Calculated properties

When BaSr2Ag2 (P21/m) is calculated with r2SCAN, the 5p-projected electron count per Ba site in the occupied bands is 6.0, the barycentre of the filled part of the Ba 5p band referenced to the Fermi energy is -14.54 eV, the 4d-projected electron count per Ag site in the occupied bands is 9.9 and the barycentre of the filled part of the Ag 4d band referenced to the Fermi energy is -5.06 eV.

When the Rh-Ir-Cu compound RhIrCu (P4/nmm, no. 129) is calculated with r2SCAN, the 4d-projected electron count per Rh site in the occupied bands is 8.3, the barycentre of the filled part of the Rh 4d band referenced to the Fermi energy is -2.86 eV, the 5d-projected electron count per Ir site in the occupied bands is 7.8, the barycentre of the filled part of the Ir 5d band referenced to the Fermi energy is -3.91 eV, the 3d-projected electron count per Cu site in the occupied bands is 9.7 and the barycentre of the filled part of the Cu 3d band referenced to the Fermi energy is -2.69 eV.

We ran r2SCAN on Zr8CuAg3 (P4/mmm) and found that its 4d-projected electron count per Zr site in the occupied bands is 3.1, its barycentre of the filled part of the Zr 4d band referenced to the Fermi energy is -1.63 eV, its 3d-projected electron count per Cu site in the occupied bands is 9.7, its barycentre of the filled part of the Cu 3d band referenced to the Fermi energy is -3.46 eV, its 4d-projected electron count per Ag site in the occupied bands is 9.7 and its barycentre of the filled part of the Ag 4d band referenced to the Fermi energy is -5.45 eV.

When the barium silver gallium germanide Ba₂Ag₄Ga₃Ge (P4̄m2, no. 115) is calculated with r2SCAN, the 5p-projected electron count per Ba site in the occupied bands is 6.0, the barycentre of the filled part of the Ba 5p band referenced to the Fermi energy is -13.60 eV, the 4d-projected electron count per Ag site in the occupied bands is 9.8, the barycentre of the filled part of the Ag 4d band referenced to the Fermi energy is -5.13 eV, the 4s-projected electron count per Ga site in the occupied bands is 1.6 and the barycentre of the filled part of the Ga 4s band referenced to the Fermi energy is -6.06 eV.